At the r2SCAN+rVV10 level, EtOH adsorbed on GaAs(100)-(2×2), ending in As dimers with one H each (coverage 0.78 per nm², intact) (remark: not checked against measurements) shows an adsorption energy (negative if bound) of -0.47 eV.
According to rev-vdW-DF2//r2SCAN+rVV10, the reaction OH* + HCOOH → O2CH* + H2O (surface group's replacement) on hydroxylated wurtzite ZnO(0001) with 5.6 bridging OH/nm² (1.08 nm² cell) (remark: not checked against measurements; the polar slab has an unscreened field) has a reaction energy (from the separated reactants to the separated products, at the best site found) of -0.93 eV.
At the rev-vdW-DF2//r2SCAN+rVV10 level, the reaction 1/2 N2(g) → N(surface) on initially bare Si(100), with buckled dimers (p(2×2)), after adsorbing 3.4 N per nm² (1.18 nm² cell) (remark: r2SCAN+rVV10 missed its lab check on metals; a rebuilt layer, which a real surface needn't reach) shows a mean reaction energy (from zero up to this coverage) of -1.30 eV and a mean reaction energy (from 1.7 per nm² up to this coverage) of -1.44 eV.
According to PBEsol ΔSCF on HSE06 geometries, a Ga atom (bonded to 1 F at 1.79 Å, 1 O at 1.89 Å and 2 As at 2.45 to 2.54 Å; bonded to the added F; 0.6 Å into the In0.5Ga0.5As from the interface) at a Ga dangling bond (backed by two As and one O) with added F (charge 0; 0.1 Å into the In0.5Ga0.5As from the interface) in a stack of Al2O3 on the cation-terminated (001) face of In0.5Ga0.5As (remark: atoms' shifts narrowly missed their lab check; one small model of the interface; the alloy is an ordered stand-in) has a core-level Ga 2p binding-energy shift (relative to the same atom without the defect) of 0.21 eV, an initial-state part of the Ga 2p shift (relative to the same atom without the defect) of -0.08 eV and a final-state (screening) part of the Ga 2p shift (relative to the same atom without the defect) of 0.29 eV.
According to r2SCAN ΔSCF on r2SCAN+rVV10 geometries, a Mo atom (bonded to 2 O and 2 Cl, and to O of the surface) of intact adsorbed MoO2Cl2 on Ge(100)-2×1 surface saturated with H–Ge–Ge–OH dimers, all oriented the same way within a row (coverage 0.78 per nm²) (remark: not checked against measurements; less sure for a transition metal in a compound) has an initial-state part of the Mo 3d5/2 shift (relative to Mo bonded to 2 O and 2 Cl in gaseous MoO2Cl2) of -0.32 eV.
According to ωB97M-V/C-PCM//B3LYP-D4, Si–O bond rupture in Si(OH)3-OH on reaction with H3PO4 in aqueous medium (no further explicit waters, etchant at 1 mol/L, associative path) (remark: this method missed its lab check) has a Gibbs energy barrier at 25 °C (largest rise from the reactants or any minimum reached first) of 59.6 kJ/mol and a log10 of the Eyring rate per bond in s⁻¹ (25 °C, 1 mol/L of etchant) of 2.4.
According to r2SCAN ΔSCF on r2SCAN+rVV10 geometries, a surface Ta atom (bonded to 2 H and 10 Ta, and to 2 C of the adsorbate; 0.2 Å above the adsorbate-free surface's top heavy atom) beside reacted C2H4 (split into C2H2 (on Ta) and 2 × H (on Ta)) on bare Ta(110) (coverage 0.81 per nm²) (remark: other products may be lower) has a core-level Ta 4f7/2 binding energy (from the Fermi level, calibrated to one measured line) of 22.39 eV, a core-level Ta 4f7/2 binding-energy shift (relative to the substrate's own line) of 0.82 eV, an initial-state part of the Ta 4f7/2 shift (relative to the substrate's own line) of 0.79 eV and a final-state (screening) part of the Ta 4f7/2 shift (relative to the substrate's own line) of 0.03 eV.
According to LAK on r2SCAN geometries, an O atom (bonded to 2 Ga and 1 Zn; 2.81 Å from the defect) at interstitial H (charge +1; as a hydroxyl; nearest metals Ga at 2.3 Å, In at 2.6 Å, Ga at 2.8 Å, Ga at 2.8 Å and Ga at 2.9 Å) in non-crystalline In–Ga–Zn oxide with [In]:[Ga]:[Zn] = 1:2:1 (remark: such values missed their lab check; a learned potential made the glass) has a quadrupole coupling C_Q of ¹⁷O of 4.48 MHz.
At the DD-PBE0 on HSE06 geometries level, a Cu dopant on a Ge site in tetragonal germania (charge -2, spin 1/2, about C2h symmetry, nucleus: O with 2 Ge at 1.80 to 1.81 Å and 1 Cu at 2.00 Å, 2.0 Å from the atom with the most spin, mean of 2 alike) shows an isotropic ¹⁷O hyperfine coupling a of -30.3 MHz, an axial ¹⁷O hyperfine coupling b (A∥ = a + 2b) of -6.58 MHz and a net spin on the atom (in its Voronoi cell) of 0.032 electrons.
At the HSE06 ΔSCF on r2SCAN+rVV10 geometries level, an N atom (bonded to 2 C and Hf; one of 3 alike) of intact adsorbed Hf(NEtMe)4 on amorphous SiO2 with 4.1 F per nm² (coverage 0.69 per nm²) (remark: its lab check passed, but had no case like this; one small patch, and a learned potential made the glass; the surface is metastable, as it has a lower form) shows a core-level N 1s binding energy (from the vacuum level of the adsorbate-free surface, calibrated to one measured line) of 403.40 eV.
At the rev-vdW-DF2 + harmonic transition-state theory level, O in-diffusion at Al/Ru-terminated RuAl(110) (the most weakly bound atom of an adsorbed layer of 5.3 O atoms/nm² (4 per cell), with the others left on the surface, from its most stable site on the surface to that up to 2.15 Å deep) (remark: not checked against measurements) shows a log10 of the rate constant in s⁻¹ (200 °C) of -3.3, a log10 of the rate constant in s⁻¹ (300 °C) of -0.5 and a log10 of the rate constant in s⁻¹ (400 °C) of 1.5.
At the r2SCAN level, the complex formed by a Si dopant on an Al site and interstitial O in α-aluminum oxide (R-3c) (charge -1, C1 symmetry, local vibrational mode: the 2nd highest of 2, mostly of atoms other than the defect's Si and O) shows a share of the mode's kinetic energy (on a nearby O) of 0.47, a share of the mode's kinetic energy (on an O 2.16 Å from the defect's O) of 0.20, a share of the mode's kinetic energy (on an O 1.70 Å from the defect's Si) of 0.13 and a share of the mode's kinetic energy (on the defect's Si) of 0.03.
According to HSE06, a Mo dopant on an Al site in Al3InP4 (P-43m) (an ordered alloy) has a zero phonon line (hole capture at charge 0) of 1.20 eV, a relaxation energy (hole capture at charge 0) of 0.23 eV, a mean phonon energy (hole capture at charge 0) of 39 meV, a lower bound on the Huang Rhys factor (hole capture at charge 0) of 6.0, a classical barrier to nonradiative capture (hole capture at charge 0) of 1.02 eV and an emission peak if radiative (hole capture at charge 0) of 0.97 eV.
At the HSE06 level, W on Cd's site in zinc-blende CdTe (F-43m) (in its lowest form at each charge) (remark: not checked against measurements) shows a transition level above the valence band top at a hydrostatic volume change of -1.5% (+1/0) of 1.224 eV, a transition level above the valence band top at a hydrostatic volume change of +1.5% (+1/0) of 1.252 eV, a transition level above the valence band top at -2% biaxial strain in the (001) plane in the most favourable orientation (+1/0) of 1.183 eV, a transition level above the valence band top at +2% biaxial strain in the (001) plane in the most favourable orientation (+1/0) of 1.108 eV, a transition level above the valence band top at -1% strain under uniaxial stress along [110] in the most favourable orientation (+1/0) of 1.194 eV and a transition level above the valence band top at +1% strain under uniaxial stress along [110] in the most favourable orientation (+1/0) of 1.225 eV.
At the HSE06 on r2SCAN geometries level, an O atom (bonded to 2 Ga and 1 Zn; 3.35 Å from the defect) at an O vacancy (charge 0; the missing O was bonded to 3 Ga; nearest metals Ga at 1.5 Å, Ga at 1.9 Å, Ga at 2.1 Å, Zn at 3.2 Å and Zn at 3.6 Å) in amorphous Ga-Zn-O with Ga:Zn = 1:1 (remark: such values missed their lab check; a learned potential made the glass; includes a lasting rearrangement of the glass) shows a quadrupole coupling C_Q of ¹⁷O of 4.51 MHz.
According to r2SCAN+rVV10, a freestanding (101)-oriented tetragonal Hf0.5Zr0.5O2 (P42/nmc) thin film with a thickness of 6 cation layers (indexed on a 3.6 × 3.6 × 5.2 Å cell, Hf and Zr in alternate planes, with 2 H2O taken up on each face, doped with 1 Si for Hf per 45 Å² cell, dopants in the outermost cation layer at the face with the higher vacuum level before doping) (remark: not checked against measurements; sensitive to the arrangement of H) has a mean change on doping in the bond vectors of cation layer 1 (counted from the face with the higher vacuum level before doping) of 0.31 Å, a mean change on doping in the bond vectors of cation layer 2 (counted from the face with the higher vacuum level before doping) of 0.16 Å, a mean change on doping in the bond vectors of cation layer 3 (counted from the face with the higher vacuum level before doping) of 0.05 Å, a mean change on doping in the bond vectors of cation layer 4 (counted from the face with the higher vacuum level before doping) of 0.02 Å, a mean change on doping in the bond vectors of cation layer 5 (counted from the face with the higher vacuum level before doping) of 0.01 Å and a mean change on doping in the bond vectors of cation layer 6 (counted from the face with the higher vacuum level before doping) of 0.02 Å.